Q: What does a mean-field microkinetic model on r²SCAN+rVV10//rev-vdW-DF2 (worse than guessing on published processes) give for thermal PtSi ALD on PtSi(011) (Si termination, b < a < c) with PtCl2(CO)2 as the precursor and SiHCl3 followed by H2 as co-reactants (doses: 10 Pa for 2 s then 100 Pa for 10 s then 100 Pa for 10 s, with 5 s purges) (remark: this model missed its lab check; growth from the precursor alone may be false; the model has no sink for the precursor's carbon, so any that stays limits growth; some by-products' volatility is assumed; saturation is unsure, as dense layers rebuild the surface; no growth of PtSi, with solid C favoured; that may be false, as this functional puts deposition too far uphill; not yet steady)?
A: The net growth per cycle (GPC) of Pt at 200 °C is 0.0065 atoms/nm² and the net growth per cycle (GPC) of Si at 200 °C is 0.00 atoms/nm².

Q: What does HSE give for a N self-interstitial in beta-Si3N4 (charge -2, spin 1/2, about C1 symmetry, nucleus: N with 3 Si at 1.69 to 1.74 Å, 4.23 Å from the atom with the most spin) (remark: this charge is never the stable one)?
A: The PAW-sphere p spin population of the atom is 0.012 electrons.

Task: estimate the ωB97X-D3(BJ) result for the prereactive complex in the gas-phase abstraction reaction of TiCl4 with SiCl3 forming TiCl3 and SiCl4 (calculated as a doublet).
Answer: d(Ti–Cl) for the bond broken by the reaction 2.18 Å, Mayer bond order of the reaction's scissile Ti–Cl bond 1.14, separation of the silicon and chlorine atoms between which the reaction forms a bond 3.11 Å and MBO(Si–Cl) for the bond formed during the reaction 0.06

Task: estimate the a collision-limit estimate on PBE0-D3(BJ) result for the gas-phase reaction ScCp2Et → ScCp2 + Et (remark: not checked against measurements).
Answer: upper-limit estimate of log10(k_∞ / s⁻¹) at T = 200 °C -5.3, upper-limit estimate of log10(k_∞ / s⁻¹) at T = 300 °C -0.9 and upper-limit estimate of log10(k_∞ / s⁻¹) at T = 400 °C 2.2

Q: What does r²SCAN-D4//ωB97X-D3(BJ) give for the IrF(NH2)⁻ + F dissociation channel of electron attachment to an isolated IrF2(NH2) molecule (remark: not checked against measurements)?
A: The 0 K thermochemical threshold energy is 2.16 eV.

Q: What does ωB97X-D3(BJ) give for gaseous InH(NMe2)2⁺ (doublet, cation of: bis(dimethylamido)hydridoindium)?
A: The net Hirshfeld charge on the In atom is 0.71 e, the Hirshfeld charge of the lone H atom attached to the central In atom is -0.06 e, the lowest charge on any dimethylamino ligand from Hirshfeld population analysis is -0.05 e, the max q_Hirshfeld(NMe2 ligand) is 0.40 e, the Hirshfeld atomic spin population of indium is 0.01 and the net Hirshfeld spin population at the lone H ligand of the central In is 0.00.

Task: estimate the r²SCAN result for InGaZnO4 (R3m) containing 3.1×10²¹ cm⁻³ of Al_Zn defects (25% of Zn sites) (crystal with Ga and Zn in separate layers, periodic array of neutral dopants, at the undoped r2SCAN lattice, site symmetry 3m) (remark: not checked against measurements).
Answer: average distance from Al to its nearest neighbors 1.810 Å, shortest nearest-neighbour bond length at the aluminum atom 1.808 Å, maximum Al–ligand bond length 1.810 Å, shift of Al away from its nominal lattice site 0.00 Å and mean NN distance d_NN of the replaced atom (undoped host) 1.987 Å

Task: estimate the r²SCAN+rVV10 result for Hf0.5Zr0.5O2:Ca (Pca2₁, 3.12% cation-site substitution, 1.56% of O sites vacant for charge balance) ((111) film biaxially strained by 0%, one Zr16Hf15CaO63 SQS, P reversal in 32 f.u., lowest path found, path unconstrained).
Answer: average volume per cation in the transition-state structure 33.55 Å³ and calculated bandgap (at the transition state) 4.43 eV

Q: What does r²SCAN give for Zn and W co-doped wurtzite AlN (6.25% and 2.08% of cation sites, respectively) (0 GPa, Al44Zn3WN48 quasirandom supercell, single configuration, one polar domain) (remark: the same calculation in r2SCAN+rVV10 missed its lab check)?
A: The piezoelectric modulus d33 is 5.5 pm/V, the piezoelectric modulus d31 is -2.2 pm/V, the piezoelectric modulus d15 is -2.5 pm/V and the substrate-clamped piezoelectric response d33,f along c is 4.21 pm/V.

Q: What does transition-state theory on optB88-vdW//r²SCAN+rVV10 give for the reaction O-H* + Ta(NMe2)5 → O-Ta(NMe2)4* + HNMe2 (Ta(NMe2)5 = pentakis(dimethylamido)tantalum) on amorphous Al2O3 with 7.2 OH per nm² (1.11 nm² cell, gas at 10 Pa) (remark: r2SCAN+rVV10 missed its lab check on sticking probabilities; crowded by its periodic images; includes a rearrangement of the surface; one patch of a glass that a learned potential made; other bonds change too; the slab has a lower form)?
A: The log10 of the net rate per site in s⁻¹ at 150 °C, for this reaction in the absence of competing ones is 4.1, the log10 of the net rate per site in s⁻¹ at 250 °C, for this reaction in the absence of competing ones is 4.1, the log10 of the net rate per site in s⁻¹ at 350 °C, for this reaction in the absence of competing ones is 4.0 and the log10 of the net rate per site in s⁻¹ at 450 °C, for this reaction in the absence of competing ones is 4.0.

Task: estimate the ωB97M-V/SMD//B3LYP-D4 result for the aqueous OH⁻ etch step that breaks the Ga-N bond of [Ga(OH)3-NH2]⁻ (model cluster for GaN in caustic solution) (microsolvated by 3 additional H2O, c(etchant) = 1 mol/L, bond hydrolysis) (remark: this method missed its lab check; continuum solvation is poor at so high a charge; includes the metal's uptake of water; the metal may hold too few waters).
Answer: electronic energy ΔE of the prereaction complex referenced to the free reactants -71.6 kJ mol⁻¹, ΔE_elec(TS, Ga–N cleavage) vs. separated reactants -60.1 kJ mol⁻¹ and electronic energy of the exit-channel complex relative to the separated-reactant asymptote -77.6 kJ mol⁻¹

Q: What does r²SCAN on r²SCAN+rVV10 geometries give for one H2O molecule in Si-rich a-SiN:H with 13 at.% H (Si52N56H16 model) (guest in the most stable position of one cell, its centre 2.13 Å from the nearest atom of the empty glass, nearest guest–host pair H–H at 1.71 Å) (remark: not checked against measurements; the glass is a bond-switching model; for the intact gas, which may also react with the glass)?
A: The solution energy (relative to the free gas, negative if bound) is -0.52 eV.

Task: estimate the transition-state theory on rev-vdW-DF2//r²SCAN+rVV10 result for the reaction RuO4 → RuO3* + O* at a full inhibitor layer of isopropanol (bound by iPrOH → C3H7O* + ½ H2; 3.8 per nm²) on clean (0001) facet of Ru (1.57 nm² supercell, gas pressure 10 Pa) (remark: not checked against measurements; an upper limit; the inhibitors move aside, over an unknown barrier; with estimated vibrations).
Answer: log10 of the net rate per site in s⁻¹ at 150 °C, for this reaction in the absence of competing ones 4.3, log10 of the net rate per site in s⁻¹ at 250 °C, for this reaction in the absence of competing ones 4.3 and log10 of the net rate per site in s⁻¹ at 350 °C, for this reaction in the absence of competing ones 4.2

Q: What does r²SCAN ΔSCF on r²SCAN+rVV10 geometries give for a surface Mo atom (bonded to 10 Mo, and to C of the adsorbate; level with the adsorbate-free surface's top heavy atom) beside intact adsorbed Ta(NMe2)5 on uncovered (110) face of molybdenum (coverage 0.89 × 10¹⁴ cm⁻²) (remark: its lab check passed, but had no case like this; partly dissociated, with a bond stretched by over 18%; at best metastable, as a reacted form is lower)?
A: The molybdenum 3d5/2 electron binding energy below the Fermi level after calibration against a single experimental peak is 227.68 eV, the Mo 3d5/2 CLS relative to the substrate component is -0.22 eV, the initial-state contribution to the Mo 3d5/2 core-level shift relative to the substrate peak is -0.09 eV and the relaxation contribution to the Mo 3d5/2 chemical shift with respect to the substrate peak is -0.13 eV.

Task: estimate the rev-vdW-DF2 result for tetragonal ZrAl3 (001) (I4/mmm) (outer planes as cut: Al2/Al/Zr/Al2 at depths of 0.0/2.2/2.3/4.3 Å, axes: 4.0 × 4.0 × 17.3 Å) (remark: not checked against measurements).
Answer: vacuum work function 4.34 eV
In the lab, ZrAl3 (phase not stated) shows a work function of 3.31 eV (1400 K, approximate).

Task: estimate the r²SCAN result for a complex of substitutional F on the O site and substitutional B on the Mg site in cubic MgO (Fm-3m) (lowest-energy configuration for each charge state) (remark: not checked against measurements).
Answer: minimum eigenvalue of the elastic dipole tensor P(q = +2), electron chemical potential at the VBM (positive for a defect that expands the host) 2.6 eV, P_2 (principal elastic dipole components ordered P_1 ≤ P_2 ≤ P_3, positive = expansive), q = +2, E_F = E_VBM 4.4 eV and P_max(q = +2, E_F = E_VBM), largest eigenvalue of the elastic dipole tensor (positive = expansion) 9.9 eV

Task: estimate the r²SCAN with a full core hole result for an O atom (neighbours In at 2.06 Å (which has 7 O), In at 2.09 Å (6 O), In at 2.15 Å (5 O)) in a-InGaZnO (In:Ga:Zn = 3:1:1) (melt-quench model no. 1, without defects, 1 eV smearing, energy calibration from the experimental ZnO peak position) (remark: not checked against measurements; a learned potential made the glass).
Answer: O K-edge absorption cross section at the 1st of 3 peaks 0.99 Mb, peak absorption cross section at the oxygen K edge (2nd peak out of 3) 0.66 Mb and O K-edge XAS peak height (absolute cross section, 3rd of 3 peaks) 0.72 Mb

Q: What does HSE06 on r²SCAN+rVV10 geometries give for In-substituted GaN in the layered hexagonal phase, kept flat, with In at 8.33% cation-site occupancy (unstressed, disorder represented by a single Ga44In4N48 quasirandom cell) (remark: not checked against measurements)?
A: The E_VBM − E_VBM(wurtzite), aligned at the anions is 0.40 eV and the LUMO level relative to the wurtzite phase's LUMO, aligned at the anions is -0.01 eV.

Q: What does r²SCAN-D4//ωB97X-D3(BJ) give for the gas-phase reaction e + B(SH) → B⁺ + SH + 2e (remark: not checked against measurements)?
A: The 0 K thermochemical threshold energy is 12.83 eV.

Q: What does DD-RSH-CAM give for Ru on Hf's site in HfO2 (Pca21)?
A: The d_min(Ru–O), q = 0 is 1.93 Å, the Ru dopant offset from the lattice site at q = 0 is 0.28 Å, the d_min(Ru–O), q = -1 is 1.99 Å, the Ru dopant offset from the lattice site at q = -1 is 0.26 Å, the d_min(Ru–O), q = -2 is 2.07 Å and the Ru dopant offset from the lattice site at q = -2 is 0.40 Å.

Q: What does detailed balance with unit sticking on optB88-vdW//rev-vdW-DF2 give for AlH3(N(CH3)3) adsorption on Al/Sc-terminated Al3Sc(111) (remark: the same calculation in rev-vdW-DF2 missed its lab check on binding energies; some starts fell apart, so it may be short-lived)?
A: The log10 of the desorption rate constant in s⁻¹ at 200 °C is 1.8, the log10 of the desorption rate constant in s⁻¹ at 300 °C is 4.4 and the log10 of the desorption rate constant in s⁻¹ at 400 °C is 6.2.

Task: estimate the scalar-relativistic CCSD(T) result for an isolated pair of neutral K and Ca atoms (lowest electronic state found, spin-unrestricted) (remark: unlike r2SCAN's).
Answer: excess of α over β electrons at an interatomic distance of 0.25 Å 1 and excess of α over β electrons at an interatomic distance of 0.7 Å 1

Q: What does PBE0-D3(BJ)//ωB97X-D3(BJ) give for the electron-impact fragmentation of NbO2F gas into the cation NbO2⁺ and the atomic anion F⁻ (remark: not checked against measurements)?
A: The 0 K thermochemical threshold energy is 10.62 eV.

Task: estimate the rev-vdW-DF2 result for solid CH3BCl5NSi (SMILES CN(B(Cl)Cl)[Si](Cl)(Cl)Cl) (molecular crystal, space group P21/m, 2 formula units per primitive cell) (remark: this method missed its lab check on differences between like compounds; this functional's sublimation energies depend on the pseudopotentials).
Answer: static-lattice sublimation energy 82.9 kJ mol⁻¹, enthalpy change on sublimation at 298 K 78.1 kJ mol⁻¹, static sublimation energy without molecular relaxation 84.8 kJ mol⁻¹ and intramolecular energy change on going from the crystal conformation to the relaxed gas-phase conformation -2.0 kJ mol⁻¹